[r²SCAN + SOC + Boltzmann transport with a constant relaxation time] Nb4V2Si5 (Ibam, #72), at the r2SCAN equilibrium geometry, lattice constants ordered c < a < b (remark: the same calculation in r2SCAN missed its lab check on Hall coefficients for a constant mean free path; a component's sign depends on the scattering that is assumed): ordinary low-field Hall coefficient R_H for B ∥ a at 295 K (negative for electrons) = -5.22 ×10⁻¹⁰ m³/C, ordinary R_H at 295 K (H ∥ b, low-field limit, negative if electron-like) = -3.92 ×10⁻¹⁰ m³/C, low-field ordinary Hall coefficient R_H at 295 K for B ∥ c = -1.84 ×10⁻¹⁰ m³/C, ordinary Hall coefficient R_0 in the weak-field limit at 295 K, averaged over directions (negative for electron-like carriers) = -3.66 ×10⁻¹⁰ m³/C
[vdW-DF2] AlCl3 adsorbed on bare Co(0001), coverage 1.19 per nm², intact (remark: the same calculation in r2SCAN+rVV10 missed its lab check; counts from the monomer, though the vapour can be largely dimers; at best metastable, as a reacted form is lower in r2SCAN+rVV10): adsorption energy, negative when adsorption is favourable = -0.99 eV
[DFT (PBEsol)] zincblende GaSb, silicon on the gallium site (Si_Ga), defect charge of +1 (remark: the host's gap nearly or wholly closes in this functional): direction-independent on-site spring constant k of silicon = 9.3 eV/Å²
[r²SCAN+rVV10] (Zn, Ti) co-doped layered hexagonal AlN with 25% Zn and 25% Ti on the cation sites, layers held flat, zero pressure, one Al24Zn12Ti12N48 SQS (remark: the same calculation in HSE06 missed its lab check): computed band gap (counting any defect levels) = 0.67 eV